Calculated properties

Calculations on a (110) film of MnAu2Zn (about 9 Å thick, with Pt for the outermost Au) with HSE06 yield a calculated VBM–CBM gap of 0.00 eV.
Calculations on the (110) facet of Ni₂YLaGe₄ (#38) (5.9 Å film) with r2SCAN yield a surface energy per unit area of 1.19 J/m².
Calculations on MgTi2Rh3 (P4/mmm) with v2-sregTM yield a density of electronic states g(E) within roughly 0.4 eV on either side of the Fermi level of 0.779 states/eV per atom.
Calculations on In₅Ag₉ (#156) with r2SCAN yield an a of 3.049 Å and a lattice constant c of 35.22 Å.
Calculations on neutral vanadium on the Rh site in PtRhV₂ (#65) (32-atom cell, from the pure elements) with r2SCAN yield a ΔEf of 1.24 eV.
With PET-OMat-S (machine-learned potential), we obtain for the (110) facet of AlCoTaLi (#216) (8.3 Å film) a surface energy per unit area of 1.97 J/m².
With HSE06, we obtain for the (112̄0) facet of ZnMgS₂ (#156) (7.8 Å film) an E_vac − E_CBM of 2.92 eV.
With SCAN+rVV10, we obtain for a 2D slab of ZrHf₃S₂Se₆ an ionisation energy of 6.08 eV.
With r2SCAN, we obtain for a Pd dopant on a Co site (site 2 of 2) in Cu₂NiCo₂Ru₃ (#21) (1 in 8) an a of 5.205 Å, a lattice parameter b of 7.289 Å, a lattice constant c of 5.197 Å, a ⟨dNN⟩ (dopant site, 12-fold coordination) of 2.642 Å and a relative variation of the volume per atom of 1.074 %.
With r2SCAN, we obtain for the (101) facet of V₃B₂ (#127) (5.3 Å film) a surface energy per unit area of 4.05 J/m².
Calculations on In₂SrP₂ (#166) with HSE06 yield a calculated largest Eg near the Fermi energy of 0.875 eV and a calculated electronic gap between occupied and empty levels of 0.875 eV.
Calculations on As substituting for Cu in L12 PdCu3 (Pm-3m) (3.7% As) with r2SCAN yield a density of electronic states g(E) within roughly 0.4 eV on either side of the Fermi level of 0.303 states/eV per atom.
With r2SCAN, we obtain for the (112̄0) facet of Al₄PdSi (#166) (4.2 Å film) a surface energy per unit area of 1.15 J/m².
With r2SCAN, we obtain for the (110) facet of Cu₂NiCo₂ (#107) (6.9 Å film) a density of electronic states g(E) within roughly 0.2 eV on either side of the Fermi level of 0.793 states/eV per atom, a DOS spin polarization near EF of -66.59 % and a largest single-site spin moment (m_max) of 2.041 μB.
With PBEsol, we obtain for Cd₈PbSnSe₂Te₈ (#65) an average nearest-neighbor distance around Pb (CN = 6) of 3.038 Å.
Calculations on a neutral Mo-on-W antisite in WMo2C3 (P-62m) (36-atom cell) with r2SCAN yield a density of electronic states g(E) within roughly 0.4 eV on either side of the Fermi level of 0.197 states/eV per atom.
Calculations on Pb substituting for Ni in gamma′-Ni3Al (Pm-3m) (16.7% Pb) with r2SCAN yield a density of electronic states g(E) within roughly 0.4 eV on either side of the Fermi level of 0.561 states/eV per atom, a total spin magnetic moment of the cell of 0.000 μB and a largest single-site spin moment (m_max) of 0.000 μB.
Calculations on Pd2CoNiSn8 (I4/mmm) with LDA yield a density of electronic states g(E) within roughly 0.4 eV on either side of the Fermi level of 0.433 states/eV per atom.
With GW (G0W0 from r2SCAN), we obtain for an Au dopant on a W site in SrWO₄ (strontium tungstate) (#15) (1 in 4) a calculated largest Eg near the Fermi energy of 1.723 eV and a calculated electronic gap between occupied and empty levels of 1.661 eV.
Calculations on a neutral C vacancy (site 3 of 3) in Zr2Nb2C3 (R3m) (28-atom cell, from the pure elements) with r2SCAN yield a ΔEf of 1.89 eV.
With HSE03, we obtain for the (11-20) surface of Mn3Co3Si2 (R3m) (7.9 Å film) a density of electronic states g(E) within roughly 0.2 eV on either side of the Fermi level of 0.246 states/eV per atom, a DOS spin polarization near EF of 23.22 % and a largest single-site spin moment (m_max) of 4.161 μB.
With LDA, we obtain for the (001) facet of CuNi (#12) (15.4 Å film) a calculated VBM–CBM gap of 0.00 eV.
With PBEsol, we obtain for the (110) facet of InCuAuY (#216) (7.1 Å film) a workfunction of 3.83 eV.
With PBEsol, we obtain for the (100) surface of Sc5NO5 (C2/m) (14.0 Å film) a density of electronic states g(E) within roughly 0.2 eV on either side of the Fermi level of 0.378 states/eV per atom.